Simulation summary

[vdW-DF2] ZnTl2SiTe4 (I-42m, No. 121): electron effective mass m* = 0.43 m_e
[r2SCAN] wurtzite ZnS (P63mc, No. 186), iridium replacing zinc (Ir_{Zn}), 1 in 18: calculated maximum gap around the Fermi energy = 1.067 eV, calculated ε(lowest unoccupied) − ε(highest occupied) = 1.067 eV; vs measured: undoped ZnS (2H, P63mc): band gap 3.91 eV (2 K, gap at Gamma)